## Rb2VIBr5 (Imm2)
r²SCAN+U+rVV10 results
average net Bader charge per Rb atom: 0.86 e
average net Bader charge per V atom: 1.72 e
average net Bader charge per I atom: -0.51 e
average net Bader charge per Br atom: -0.59 e

## Ti7V6 (R-3m)
r2SCAN results
net magnetic moment μ: 0.33 μB per atom

## MnNbVO6 (Pca2_1)
r²SCAN+U results
CBM effective mass: 4.10 m_e

## Sr2Ga2SiO7 (P2_1)
r2SCAN results
formation energy: -2.83 eV per atom